Ca3Mn2CoRu3As6 (space group F222), on the lattice of Ca3Mn2CoRu3P6
functional: PBEsol+DMFT
largest lasting moment of a d shell in the paramagnet: 1.015 μB
largest instantaneous moment of a d shell: 2.134 μB
mass enhancement of the quasiparticles: 1.789

Rh-Zn compound Rh3Zn (space group No. 44)
functional: PBEsol+DMFT
largest lasting moment of a d shell in the paramagnet: 0.085 μB
largest instantaneous moment of a d shell: 1.254 μB
mass enhancement of the quasiparticles: 1.198

Fe-Co-Pt compound FeCo4Pt (space group No. 191), +4.5% shear deformation between [0001] and [11-20]
functional: PBEsol+DMFT
largest lasting moment of a d shell in the paramagnet: 2.373 μB
largest instantaneous moment of a d shell: 2.681 μB

Pt-Ni-In compound PtNi2In4 (space group No. 166)
functional: PBEsol+DMFT
largest lasting moment of a d shell in the paramagnet: 0.061 μB
largest instantaneous moment of a d shell: 0.965 μB
mass enhancement of the quasiparticles: 1.165